Calculated properties

Compound	Space group	Theory	Result
BaAuAl	#129	r2SCAN	imaginary dielectric function ε_2 (interband only) at 3 eV 7.5; imaginary dielectric function ε_2 (interband only) at 5 eV 4.3
Na8AuHg2	#12	r2SCAN	imaginary dielectric function ε_2 (interband only) at 0.5 eV 25; imaginary dielectric function ε_2 (interband only) at 0.75 eV 19; imaginary dielectric function ε_2 (interband only) at 1 eV 14; imaginary dielectric function ε_2 (interband only) at 1.25 eV 31; imaginary dielectric function ε_2 (interband only) at 1.5 eV 23; imaginary dielectric function ε_2 (interband only) at 2 eV 7.0
Hf4SiC2Sb	#187	r2SCAN	imaginary dielectric function ε_2 (interband only) at 0.5 eV 59; imaginary dielectric function ε_2 (interband only) at 0.75 eV 35; imaginary dielectric function ε_2 (interband only) at 1 eV 25; imaginary dielectric function ε_2 (interband only) at 1.25 eV 22; imaginary dielectric function ε_2 (interband only) at 1.5 eV 21; imaginary dielectric function ε_2 (interband only) at 2 eV 17
MgZr4Se8	#12	r2SCAN	imaginary dielectric function ε_2 (interband only) at 0.5 eV 1.9; imaginary dielectric function ε_2 (interband only) at 0.75 eV 0.71; imaginary dielectric function ε_2 (interband only) at 1 eV 0.31; imaginary dielectric function ε_2 (interband only) at 1.25 eV 0.12; imaginary dielectric function ε_2 (interband only) at 1.5 eV 0.25; imaginary dielectric function ε_2 (interband only) at 2 eV 8.4
Rh2MnSi	P4/mmm	r2SCAN	imaginary dielectric function ε_2 (interband only) at 3 eV 13; imaginary dielectric function ε_2 (interband only) at 5 eV 10
NaPaSe2	#166	r2SCAN+rVV10	imaginary dielectric function ε_2 (interband only) at 3 eV 2.1; imaginary dielectric function ε_2 (interband only) at 5 eV 4.7
BaPdSn2Si	#107	r2SCAN	imaginary dielectric function ε_2 (interband only) at 3 eV 15; imaginary dielectric function ε_2 (interband only) at 5 eV 5.4
SrAgBi2	#129	r2SCAN+rVV10	imaginary dielectric function ε_2 (interband only) at 0.5 eV 111; imaginary dielectric function ε_2 (interband only) at 0.75 eV 51; imaginary dielectric function ε_2 (interband only) at 1 eV 19; imaginary dielectric function ε_2 (interband only) at 1.25 eV 7.9; imaginary dielectric function ε_2 (interband only) at 1.5 eV 4.8; imaginary dielectric function ε_2 (interband only) at 2 eV 3.0